trigonal Mn$_2$SeTe (P3m1), lattice parameters set to Cd$_2$SeTe values by optB88-vdW -> magnetic moment 2.50 μB/atom